Calculated properties

Formula & Case & Method & Mean length of its Si-Si bonds to the surface (before the kick) [Å] & Si-F bond length within the group (before the kick) [Å] & Initial net Bader charge of the group [e] \\
\hline
pristine Si(100) in the p(2×2) buckled-dimer reconstruction after an uptake of 3.4 F atoms nm⁻² & recoil ejection of SiF from the surface, center-of-mass impulse on SiF along the outward normal, with its Si atom 1.52 Å below the highest atom and 3 Si-Si bonds to the substrate, cell area 1.18 nm², T = 0 K & r2SCAN meta-GGA & 2.37 & 1.61 & -0.07 \\